Calculated properties

AlGa2B2Sb5 in R3m | SCAN+rVV10 | formation enthalpy 0.22 eV atom⁻¹
ZnPbTe2 in P-4m2 | DFT-PBEsol | formation enthalpy -0.20 eV atom⁻¹
PbF3 in Fm-3m | PET-MAD-S 1.6 (machine-learned potential) | formation enthalpy -2.30 eV atom⁻¹
K2SO3 in P-3m1 | DFT-PBEsol | formation enthalpy -1.79 eV atom⁻¹; vs experiment: formation enthalpy -266.9 kcal/mol (298 K)
AlCuCa in P-62m | AM05 (remark: doubtful: it includes the strain energy of another functional's geometry) | formation enthalpy -0.18 eV atom⁻¹
WAlYO6 in P312 | DFT (LDA) (remark: doubtful: it includes the strain energy of another functional's geometry) | formation enthalpy -3.19 eV atom⁻¹
FeBiO3 in R-3c | DFT-HSE06 (remark: doubtful: it includes the strain energy of another functional's geometry) | formation enthalpy -1.34 eV atom⁻¹
AlScPAs in Cm | DFT-r2SCAN | formation enthalpy -0.86 eV atom⁻¹
In5N2P2As in R3m | AM05 (remark: doubtful: it includes the strain energy of another functional's geometry) | formation enthalpy 0.08 eV atom⁻¹
ordered Ta0.5Nb0.5W in Pm | DFT-r2SCAN | formation enthalpy -0.05 eV atom⁻¹
Al3PAsSb in Imm2 | rSCAN (remark: doubtful: it includes the strain energy of another functional's geometry) | formation enthalpy -0.51 eV atom⁻¹
AgBS2 in P21 | DFT (LDA) | formation enthalpy -0.29 eV atom⁻¹
Ti3Ru in Cmcm | DFT-HSE06 | formation enthalpy -0.45 eV atom⁻¹
KCa2InBr6 in R3 | MS2 (remark: doubtful: it includes the strain energy of another functional's geometry) | formation enthalpy -1.84 eV atom⁻¹
ordered Al0.4Ga0.6P0.8Sb0.2 in R3m | DFT-r2SCAN | formation enthalpy -0.50 eV atom⁻¹
AlNi2Ca in R-3m | DFT-HSE06 (remark: doubtful: it includes the strain energy of another functional's geometry) | formation enthalpy -0.36 eV atom⁻¹
ordered BBr0.5I2.5 in Pm | r²SCAN+rVV10 (remark: doubtful: it includes the strain energy of another functional's geometry) | formation enthalpy -0.42 eV atom⁻¹
Sb3GaSe3STe2 in Cm | PET-OMAD-S+D3(BJ) (machine-learned potential) | formation enthalpy -0.25 eV atom⁻¹
PtMoTiHf in P4mm | DFT-HSE06 | formation enthalpy -0.67 eV atom⁻¹
SrMg5Bi4 in P-3m1 | r²SCAN+rVV10 (remark: doubtful: it includes the strain energy of another functional's geometry) | formation enthalpy -0.50 eV atom⁻¹
Cu2ZrP2 in P-3m1 | DFT-PBEsol | formation enthalpy -0.73 eV atom⁻¹
C2I4S2 in P21/c | HSE06+D3(BJ) | formation enthalpy 0.22 eV atom⁻¹
Mg2SnK2Te4 in C2/m | DFT (LDA) (remark: doubtful: it includes the strain energy of another functional's geometry) | formation enthalpy -0.80 eV atom⁻¹
In4PdNi3 in Im-3m | DFT-PBEsol | formation enthalpy -0.22 eV atom⁻¹